## Cd$_2$SSe in #166
SevenNet-0 (machine-learned potential) results
V/N: 22 Å³ per atom

## AgCl$_6$Rb$_2$Sc in #123
DFT (PBE) results
hole effective mass (harmonic mean over directions): 0.804 mₑ

## VMoCo2Si2 in P-4m2, at 3 GPa
DFT (PBEsol) results
calculated band-gap energy: 0.0 eV

## O$_2$Si in #33, +2.4% uniaxial strain along [001]
DFT (PBEsol) results
m$_e$*: 0.54 mₑ
experimental value: O2Si (amorphous): electron mass = 0.5 m_e (film, tunnelling effective mass, thermally grown thin oxide, Fowler-Nordheim tunnelling)